First-principles data

a free-standing (001) slab of monoclinic (P21/c) Hf0.5Zr0.5O2 with 7 cation layers (Hf and Zr ordered on alternating planes, unpassivated) was studied in HSE06 on r2SCAN+rVV10 geometries (remark: this method missed its lab check; the k-mesh can miss a band edge), where its ionization energy from the bulk VBM at the surface with the higher vacuum level equals 8.44 eV and its bulk-referenced ionization potential on the side with the lower vacuum level equals 8.33 eV. Within r2SCAN+rVV10, a free-standing (001) film of 7 cation layers cut from tetragonal (P42/nmc) ZrO2 (indexed on a 3.6 × 3.6 × 5.2 Å cell, bare) (remark: the same calculation in HSE06 missed its lab check; the k-mesh can miss a band edge) is found to have a mean bulk-based ionization potential (IP) of the top and bottom surfaces of 8.14 eV. a free-standing (001) slab of monoclinic (P21/c) HfO2 with 6 cation layers (clean surface) was studied in r2SCAN+rVV10 (remark: not checked against measurements; the k-mesh can miss a band edge), where its E_vac − E_VBM averaged over both surfaces equals 7.40 eV, its electron affinity χ (two-surface average) equals 3.22 eV and its calculated bandgap energy (counting any surface states) equals 4.18 eV.